Computed values

Crystal  Space group  Case  Functional  Remark  Result
Ti$_2$SiN  P6$_3$/mmc  -  PBEsol  -  bulk modulus 196 GPa
Ba2LuPO6  Fm-3m  +0.8% biaxial strain in the (001) plane  optPBE-vdW  -  volume 13.1 Å³ per atom
ScHf$_4$Ti  Amm2  (100) biaxial strain, ε = +1.2%  TM  -  volume 21.6 Å³ per atom
CaClI  C2/m  external pressure of 2 GPa  r2SCAN+D3(BJ)  without LO-TO splitting  highest zone-center phonon frequency 259 cm⁻¹
Ga2InAlS4Se2  P1  uniaxial strain ε = +2.4% along [010]  PBEsol  -  lowest optical phonon at the zone centre (negative if imaginary) 39.63 cm⁻¹
Zr$_2$VC$_3$  I4/mmm  at the lattice parameters of Zr$_2$TiC$_3$  r2SCAN  -  density of states within about 0.2 eV of the Fermi level 0.395 states/eV per atom; Drude plasma energy (mean over directions) 4.173 eV; Drude plasma energy (in the basal plane) 4.030 eV; Drude plasma energy (along c) 4.444 eV; resistivity times mean free path, ρλ (mean over directions) 13.64 10⁻¹⁶ Ω m²; resistivity times mean free path, ρλ (in the basal plane) 13.90 10⁻¹⁶ Ω m²
rhombohedral NiF3  R-3c  -  TPSS  -  net magnetic moment 0.25 μB per atom
Ni3In  P63/mmc  -0.8% uniaxial strain along [1-100]  r2SCAN  -  lowest optical phonon at the zone centre (negative if imaginary) 85.16 cm⁻¹
Cu2CdPbS2Se2  C2  -  HISS+SOC  doubtful  computed band gap 0.65 eV
LaOsSi$_3$  I4mm  -  PET-OMat-S (machine-learned potential)  without LO-TO splitting  highest zone-center phonon frequency 385 cm⁻¹
RbY$_2$TlS$_4$  P$\bar{6}$m2  -  BEEF-vdW  -  bulk modulus 42 GPa
rhombohedral MoS$_2$  -  -1% axial strain in the [1$\bar{1}$00] direction  HSE06+D3  -  lowest optical phonon at the zone centre (negative if imaginary) 301.4 cm⁻¹
MoP$_2$  Cmc2$_1$  -0.5% axial strain in the [100] direction  PET-OMat-S (machine-learned potential)  -  volume 14.7 Å³ per atom
Au$_2$CuIn  I4/mmm  -  PBEsol  -  bulk modulus 138 GPa
CaLi$_2$As$_2$  P$\bar{3}$m1  -  MACE-MPA-0 (machine-learned potential)  without LO-TO splitting  highest zone-center phonon frequency 333 cm⁻¹
Na2YSbO4  P2/m  -  optB86b-vdW  -  formation energy -2.24 eV per atom